First-principles data

[r2SCAN+rVV10] free-standing (110) slab of tetragonal (P42/nmc) Hf0.5Zr0.5O2 with 2 cation layers, hkl relative to a 3.6 Å × 3.6 Å × 5.2 Å cell, alternating Hf and Zr cation planes, each surface covered with 2 H2O per 26 Å² cell (remark: not checked against measurements): mean d(M–O_4c) at the surface = 2.23 Å, Bader partial charge averaged over surface oxygen atoms bridging 4 cations = -1.32 e, average bond length of surface OH bridging 2 metal atoms = 2.21 Å, mean net Bader charge of OH bridging 2 cations at the surface = -0.69 e
[r2SCAN+rVV10] freestanding (111)-oriented HfO2 thin film 5 cation layers thick, cut from the ferroelectric orthorhombic Pca2_1 phase, polar axis [001], (1×2) surface cell of 90 Å² with 3 × (F⁻ adsorbed on the P+ surface, F substituted for O on the P− surface) (remark: not checked against measurements): mean d(M–O_4c) at the P⁺ surface = 2.17 Å, avg. Bader charge of O (CN = 4, +P surface) = -1.33 e